Calculated properties

crystal & case & functional & remark & result \\
\hline
unsupported (111) nanosheet comprising 4 cationic layers of orthorhombic Pbcn-HfO2 & Miller indices referred to a 4.9 × 5.7 × 5.2 Å cell, clean surface & r2SCAN+rVV10 & not checked against measurements; it may have no barrier to the lower form; only metastable & mean cation Bader charge in cation layer 1 (counted from the surface, mean of both faces) 2.61 e; mean cation Bader charge in cation layer 2 (counted from the surface, mean of both faces) 2.67 e \\
a free-standing (100) film of 6 cation layers cut from antipolar orthorhombic (Pbca) ZrO2 & indexed on a 10.1 × 5.3 × 5.1 Å cell, with 1 HCl taken up on each face per 27 Å² cell & r2SCAN+rVV10 & not checked against measurements & mean cation Bader charge in cation layer 1 (counted from the surface, mean of both faces) 2.63 e; mean cation Bader charge in cation layer 2 (counted from the surface, mean of both faces) 2.68 e; mean cation Bader charge in cation layer 3 (counted from the surface, mean of both faces) 2.68 e \\